Calculated properties

WMoS4, sheet by Stillinger-Weber (force field) (remark: without LO-TO splitting) -> highest phonon wavenumber at q = 0 (without LO–TO splitting) 498 cm⁻¹
CsPbBr2Cl (#123), -1% isotropic strain within the (110) plane by AM05 (remark: without LO-TO splitting) -> highest phonon wavenumber at q = 0 (without LO–TO splitting) 167 cm⁻¹